{"compound": "W2MoS6", "space_group": "Cm", "system": "sheet, 1 layer", "method": "PBE+D3(BJ)", "computed Eg [eV]": 1.83}
{"compound": "VNbC2", "space_group": "P4/mmm", "method": "GGA-PBEsol", "computed Eg [eV]": 0.00}
{"compound": "ordered Sn0.25Ge0.75Te", "space_group": "Cm", "system": "(010)-oriented surface, 10.6 Å film", "method": "HSE", "computed Eg [eV]": 0.70}
{"compound": "R-Nb2O5", "space_group": "C2/m", "system": "(100) surface, 12.9 Å film", "method": "HSE06@PBE", "computed Eg [eV]": 3.50, "experiment": "Nb2O5 (phase not stated): band gap 3.4 eV (n-type)"}
{"compound": "SnGe2S3Se3", "space_group": "P31m", "method": "HSE06@PBE", "computed Eg [eV]": 0.83}
{"compound": "AlPS4 (aluminium thiophosphate)", "space_group": "I-4", "system": "(100)-oriented surface, 11.1 Å film", "method": "r²SCAN", "computed Eg [eV]": 2.28}
{"compound": "ordered Ge0.5Si0.5O2", "space_group": "C2", "method": "PBEsol+D3", "computed Eg [eV]": 4.01}
{"compound": "Hf4Sn2SiGeO16", "space_group": "Pmmm", "method": "SCAN", "computed Eg [eV]": 2.42}